Formula & Symmetry & Case & Functional & Remark & Result \\
\hline
monoclinic Ga2O3 & - & Ca dopant on a Ga site paired with a Li dopant on a Ga site, most stable geometry for each charge state & HSE06 & not checked against measurements & transition level above valence band (0/-1) 1.65 eV; pressure coefficient of the transition level's height above the valence band (0/-1) -16 meV/GPa; pressure coefficient of the transition level's depth below the conduction band (0/-1) 62 meV/GPa \\
OCHCH2CO* → OCCH2CO* + H* on Ir(100) & - & - & optB88-vdW//rev-vdW-DF2 & the same calculation in rev-vdW-DF2 missed its lab check & activation barrier from the adsorbed reactant 0.38 eV \\
magnesium diffusion along the coincidence-site-lattice interface between copper (111) and nitrogen-terminated TiN(111) & - & surface cell ratio 4:3, misorientation 30°, ε1 = -2.4% and ε2 = -2.4% in TiN & r²SCAN & this method missed its lab check; an idealized interface & activation energy including any defect formation (along [-101]) 0.82 eV; activation energy including any defect formation (along [1-21]) 0.82 eV; activation energy in the easiest direction minus the bulk's -0.97 eV; activation energy in the easiest direction minus the bulk's, plus the segregation energy -2.07 eV \\
gaseous BH(NMe2) & - & name: (dimethylamido)hydridoboron & G0W0@ωB97X-D3(BJ)//ωB97X-D3(BJ) & not checked against measurements & binding energy of occupied level 7 (counted from the highest, with levels of like energy grouped) 14.4 eV; binding energy of occupied level 8 (counted from the highest, with levels of like energy grouped) 14.7 eV; binding energy of occupied level 9 (counted from the highest, with levels of like energy grouped) 16.0 eV; binding energy of occupied level 10 (counted from the highest, with levels of like energy grouped) 16.2 eV; binding energy of occupied level 11 (counted from the highest, with levels of like energy grouped) 17.5 eV; binding energy of occupied level 12 (counted from the highest, with levels of like energy grouped) 21.6 eV \\
Ru & #194 & random substitution of ruthenium by zinc, defect-to-lattice-site ratio 12.0:100, frozen ions, orientationally averaged & r2SCAN + Kubo-Greenwood on PBEsol geometries & - & residual resistivity 64.9 μΩ cm; residual resistivity per defect concentration 5.4 μΩ cm per % of sites \\
SiO2(101) (α-cristobalite, 4.9 single silanols/nm²) & - & band of the bend of OH bonded to Si (mixed with the motion of the slab's own bonds; the lower in wavenumber of 2 such; 2 modes per cell) at the reacting site after the step O-SiMe3* + ZrCl4 → O-ZrCl3* + SiMe3Cl (earlier: SiMe3(NMe2) binds at O-H and loses NMe2 as HNMe2), cell area 1.6 nm² & PBEsol & not checked against measurements; the product may have lower forms; less sure, as it couples to atoms that were held & infrared intensity (per cell, field normal to the surface) 100 km/mol \\
single Ti adatom at a type-A step edge (square microfacet) of Hf(0001) & - & - & RPBE & the same calculation in r2SCAN+rVV10 missed its lab check on metal adatoms; the slab's magnetism may be an artefact & adsorption energy at the step's foot, from the free atom (negative if bound) -4.406 eV \\
reaction cyclo[CCCCHCHCH]* → CCHCHCHCC* on Si/Ti-terminated C54-TiSi2(131) (axes a < b < c) & - & - & harmonic transition-state theory on optB88-vdW//rev-vdW-DF2 & the same calculation in rev-vdW-DF2 missed its lab check on barriers & log10 of the forward rate constant in s⁻¹ (200 °C) 0.1; log10 of the forward rate constant in s⁻¹ (300 °C) 2.3; log10 of the forward rate constant in s⁻¹ (400 °C) 3.9; log10 of the backward rate constant in s⁻¹ (300 °C) 1.7 \\
a single Re adatom on Cu(111) & - & - & r2SCAN+rVV10 & this method missed its lab check on barriers & hopping diffusion barrier in the easiest direction 0.022 eV \\
gaseous NiBr2 & - & name: nickel dibromide & G0W0@ωB97X-D3(BJ)//ωB97X-D3(BJ) & not checked against measurements & binding energy of occupied level 1 (counted from the highest, with levels of like energy grouped) 10.9 eV; binding energy of occupied level 2 (counted from the highest, with levels of like energy grouped) 11.1 eV; binding energy of occupied level 3 (counted from the highest, with levels of like energy grouped) 11.2 eV; binding energy of occupied level 4 (counted from the highest, with levels of like energy grouped) 11.5 eV; binding energy of occupied level 5 (counted from the highest, with levels of like energy grouped) 11.8 eV; binding energy of occupied level 6 (counted from the highest, with levels of like energy grouped) 12.1 eV \\
GaN & - & Fe dopant on a Ga site paired with a Li dopant on a Ga site, charge +1, spin 3, about Cs symmetry, nucleus: Li with 4 N at 1.97 to 2.20 Å, part of the defect, 3.09 Å from the atom with the most spin & PBEsol on HSE06 geometries & may be spin-contaminated; not a gapped ground state in this method & isotropic ⁷Li hyperfine coupling a -0.68 MHz; axial ⁷Li hyperfine coupling b (A∥ = a + 2b) -0.30 MHz; quadrupole coupling eQVzz/h of ⁷Li 0.15 MHz; net spin on the atom (in its Voronoi cell) 0.049 electrons \\
tellurantimony (Sb2Te3) & - & interstitial K, chemical potentials referenced to the elemental phases & HSE06 & an unsure finite-size correction; a lower state may be missing; not checked against measurements & formation energy with Fermi level in mid gap -0.24 eV; most stable charge with Fermi level in mid gap 1 e; formation energy with Fermi level at valence band top (charge +1) -0.48 eV \\